crystal  space group  theory  result
CaRhFeP2  I-4m2  DFT (PBEsol)  volume per atom 14.6 Å3/atom
Hf4Se5S3  Pm  rVV10  calculated energy band gap 0.47 eV